DFT results

We ran MACE-MPA-0 (machine-learned potential) on tetragonal ZrNi2B2 (I4/mmm) and found that its max. Γ phonon freq. (computed cell) is 474.6 cm^-1. We ran PET-MAD-S 1.6+D3(BJ) (machine-learned potential) on orthorhombic PbHg2ZnTe2S2 (Pmm2) and found that its max. Γ phonon freq. (computed cell) is 248.9 cm^-1. When triclinic Cu2ZnGeTe3Se (P1) is calculated with DFT (r2SCAN), the max. Γ phonon freq. (computed cell) is 226.3 cm^-1 and the Cu2ZnGeTe4–Cu2ZnGeSe4 mixing energy (I-4 endmembers as reference) is 11.06 meV/atom. We ran DFT (r2SCAN) on rhombohedral RaSrO2 (R-3m) and found that its max. Γ phonon freq. (computed cell) is 402.8 cm^-1. When tetragonal K4Ca4Bi3As (I4mm) is calculated with DFT (r2SCAN), the max. Γ phonon freq. (computed cell) is 230.8 cm^-1 and the KCaAs–KCaBi mixing energy (P4/nmm endmembers as reference) is 6.956 meV/atom. When MoO3 (Pbcm) is calculated with PET-OMAD-S (machine-learned potential), the max. Γ phonon freq. (computed cell) is 992.4 cm^-1. When monoclinic Zn6Ta3VO16 (Cm) is calculated with hybrid DFT (HSE06), the max. Γ phonon freq. (computed cell) is 893.5 cm^-1 and the Zn3V2O8–Zn3Ta2O8 mixing energy (Cmce endmembers as reference) is -0.869 meV/atom. We ran DFT-PBEsol on trigonal Na2SrSe2 (P-3m1) and found that its max. Γ phonon freq. (computed cell) is 219.4 cm^-1. We ran DFT (r2SCAN) on orthorhombic ordered In0.25Al0.75P0.5As0.5 (Cmm2) and found that its max. Γ phonon freq. (computed cell) is 407.8 cm^-1. We ran DFT (r2SCAN) on orthorhombic Ag2ZnSiSe3S (Pmn21) and found that its max. Γ phonon freq. (computed cell) is 487.9 cm^-1 and its Ag2ZnSiS4–Ag2ZnSiSe4 mixing energy (Pmn21 endmembers as reference) is -4.483 meV/atom. We ran DFT (r2SCAN) on monoclinic ordered SnS0.5Se0.5 (Cm) (remark: doubtful: the cell's symmetry or starting geometry may have kept it from a lower structure) and found that its max. Γ phonon freq. (computed cell) is 195.9 cm^-1. When cubic Ca3MgSe4 (P-43m) is calculated with DFT (r2SCAN), the max. Γ phonon freq. (computed cell) is 262.5 cm^-1 and the MgSe–CaSe mixing energy (F-43m endmembers as reference) is 23.56 meV/atom. We ran DFT (r2SCAN) on rhombohedral CsYIn2Br6 (R3) and found that its max. Γ phonon freq. (computed cell) is 177.5 cm^-1. When TaNbCo2Si2 (P-4m2) is calculated with SevenNet-0 (machine-learned potential), the max. Γ phonon freq. (computed cell) is 325.4 cm^-1 and the NbCoSi–TaCoSi mixing energy (F-43m endmembers as reference) is -3.466 meV/atom. We ran r2SCAN+D3(BJ) on hexagonal ScSeCl (P63mc) and found that its max. Γ phonon freq. (computed cell) is 336.2 cm^-1. When cubic NaLi3HfS4 (P-43m) is calculated with vdW-DF3-opt1 (remark: doubtful), the max. Γ phonon freq. (computed cell) is 447.2 cm^-1.